DFT results

When trigonal MnAt₂ (space group P-3m1, trigonal) is calculated with HSE06 hybrid DFT, the calculated band-gap energy is 2.94 eV. We ran r2SCAN meta-GGA on monoclinic LaGaC (space group C2/m, monoclinic) (remark: metallic, and in good metals electrons carry most of the heat) and found that its K/G is 1.57, its vl is 4.87 km/s, its transverse speed of sound is 2.86 km/s, its average sound velocity is 3.17 km/s, its Debye temp. is 345 K and its amorphous limit of the lattice thermal conductivity is 0.79 W/(m·K). We ran r2SCAN+rVV10 on rhombohedral Cs₃GaU₃S₈ (space group R-3m, rhombohedral) and found that its energy above hull (E_hull) is 99 meV atom⁻¹, its E_coh per atom is 4.77 eV per atom, its mass density is 5.14 g/cm^3 and its formation energy E_f calculated with spin–orbit coupling (SOC) is -1.567 eV per atom. We ran r2SCAN meta-GGA on orthorhombic MgIr₃Al₂ (space group Cmmm, orthorhombic) and found that its absolute value of the nuclear quadrupole coupling constant of aluminum is 1.63 MHz and its max. NQR freq. (Al) is 0.480 MHz. As measured, Co3B (Pnma) has a saturation moment per atom of 0.84 μB (printed per 3d atom). We ran r2SCAN meta-GGA on Co3B (space group Pnma) and found that its μ0M is 1.34 T and its spin polarization P at the Fermi energy is -62 %. We ran r2SCAN meta-GGA on tetragonal Fe₂TiIn (space group P4/mmm, tetragonal) and found that its cell volume per atom is 15.2 Å³ per atom. When TlCaVF6 (space group Imma) is calculated with r2SCAN+U, the heat of formation is -3.26 eV per atom. We ran r2SCAN meta-GGA on 8-MnP₄ and found that its average volume of manganese atoms by Bader partitioning is 9.9 Å³ and its average volume of phosphorus atoms by Bader partitioning is 15.6 Å³. When orthorhombic SrLaNi₁₀ (space group Pmmm, orthorhombic) is calculated with r2SCAN meta-GGA, the μ0M is 0.29 T and the spin polarization P at the Fermi energy is -61 %. We ran r2SCAN meta-GGA on tetragonal NbVW (space group P4/nmm, tetragonal) and found that its unscreened intraband plasma energy is 6.36 eV, its lowest bare plasma energy over all polarisations is 4.50 eV, its lowest plasmon frequency is 14.60 eV, its plasmonic figure of merit −ε′/ε″ at 633 nm is 0.09, its solar absorptance αs (opaque) is 33 % and its visible light transmittance of a 10 nm film is 17 %. When orthorhombic TiFe₁₄Ga (space group Cmmm, orthorhombic) is calculated with r2SCAN meta-GGA, the worst-axis ρ0λ is 14.4 ×10⁻¹⁶ Ω m² and the current spin polarisation P is 45 %. When tetragonal Rb₃Pu₂O₇ (space group I4/mmm, tetragonal) is calculated with r2SCAN meta-GGA, the dNN(Pu–O) is 1.93 Å and the dNN(Rb–O) is 2.92 Å. We ran r2SCAN meta-GGA on tetragonal LaIr₂In₇ (space group I4/mmm, tetragonal) and found that its cell volume per atom is 23.5 Å³ per atom. We ran r2SCAN meta-GGA on orthorhombic Al₅P₃Se₃ (space group Pmm2, orthorhombic) and found that its C44 is 40.5 GPa, its C55 is 48.9 GPa and its C66 is 17.4 GPa. We ran r2SCAN+rVV10 on hexagonal La₂PtSe (space group P6₃/mmc, hexagonal) and found that its reflectance at 450 nm is 26 %, its reflectance at 550 nm is 22 %, its reflectance at 633 nm is 28 % and its reflectance at 650 nm is 29 %. When Sc2TeO6 (space group P42/mnm) is calculated with r2SCAN meta-GGA, the K/G is 1.97, the vl is 8.05 km/s, the transverse speed of sound is 4.43 km/s, the average sound velocity is 4.94 km/s, the Debye temp. is 646 K and the amorphous limit of the lattice thermal conductivity is 1.8 W/(m·K). We ran r2SCAN+rVV10 on monoclinic Cs₂Ho₂NpSe₆ (space group C2/m, monoclinic) and found that its cell volume per atom is 34.1 Å³ per atom. When monoclinic Ba₃RhAu (space group P2₁/m, monoclinic) is calculated with r2SCAN meta-GGA, the C46 is 2.5 GPa. We ran r2SCAN meta-GGA on CrB-type PrNi and found that its interband imaginary permittivity ε″ at 3 eV is 14 and its interband imaginary permittivity ε″ at 5 eV is 6.1. When monoclinic Ca₂Mg₃Si₄ (space group C2/m, monoclinic) is calculated with r2SCAN meta-GGA, the average volume of calcium atoms by Bader partitioning is 15.2 Å³, the average volume of magnesium atoms by Bader partitioning is 7.0 Å³ and the average volume of silicon atoms by Bader partitioning is 35.3 Å³. We ran r2SCAN meta-GGA on orthorhombic CoPd₂Te₂ (space group Ibam, orthorhombic) and found that its worst-axis ρ0λ is 27.7 ×10⁻¹⁶ Ω m². When tetragonal SrMg₂GaSi (space group I4mm, tetragonal) is calculated with r2SCAN meta-GGA, the reflectance at 450 nm is 46 %, the reflectance at 550 nm is 53 %, the reflectance at 633 nm is 55 % and the reflectance at 650 nm is 54 %. We ran r2SCAN meta-GGA on orthorhombic La₃RhPd₂ (space group Cmmm, orthorhombic) and found that its real part of the dielectric function at 633 nm is 4.3 and its ε2 at 633 nm is 20. When hexagonal Zr₂FeCo₃ (space group P6₃/mmc, hexagonal) is calculated with r2SCAN meta-GGA, the magnetic moment is 0.00 μB per atom.